DFT results

When KCuS in Cmcm is calculated with HSE06 hybrid DFT, the calculated electronic band gap is 2.9 eV.
When CrVO3 in P2/c, #13 is calculated with r2SCAN+U, the average volume per atom is 10 A^3/atom.
When Lu2HfO5 in Cc, #9 is calculated with r2SCAN meta-GGA, the average volume per atom is 14 A^3/atom.
We ran r2SCAN+rVV10 on CoAsTe in Pmn2_1, #31 and found that its occupied Co d-band center is -2.27 eV.
When cubic K2LiAlF6 in Fm-3m is calculated with PBEsol, Reuss's bound at 300 K, the PBEsol Reuss bulk modulus KR at 300 K is 44 GPa.
When HfPtBe in Pnma is calculated with r2SCAN meta-GGA, the enthalpy of formation is -0.9 eV/atom.
When IrCu3H6 in R-3m, #166 is calculated with HSE06 hybrid DFT, the calculated minimum direct band gap is 3.19 eV.
We ran r2SCAN+U on CsMn2F6 in I-4m2 and found that its average volume per atom is 16 A^3/atom.
We ran HSE06 hybrid DFT on Ba2IrH5 in Cc and found that its calculated electronic band gap is 1.0 eV.
We ran HSEsol on CuHS in P2_13, #198 and found that its calculated electronic band gap is 3.1 eV.
We ran r2SCAN meta-GGA on BaIrPdAs2 in I4/mmm, #139 and found that its average volume per atom is 22 A^3/atom.
When chalcopyrite AgFeSe2 is calculated with HSE06 hybrid DFT, the highest magnetic moment on any atom is 3.73 Bohr magnetons, the μ0M is 0.00 T and the energy change from FM to the most stable non-FM ordering is -334 meV per magnetic atom.
We ran r2SCAN+rVV10 on RbMn2AsTe in I4mm, #107 and found that its average volume per atom is 27 A^3/atom.
We ran HSE06 hybrid DFT on TlAu3Se2 in P-3m1, #164 and found that its calculated minimum direct band gap is 1.51 eV.
When Cs4Pb3P4S15 in P1, #1 is calculated with r2SCAN meta-GGA, the calculated minimum direct band gap is 2.32 eV.
When Cs2Cu4ClF11 in Pnn2, #34 is calculated with r2SCAN meta-GGA, the highest magnetic moment on any atom is 0.96 Bohr magnetons, the μ0M is 0.00 T and the energy change from FM to the most stable non-FM ordering is -55 meV per magnetic atom.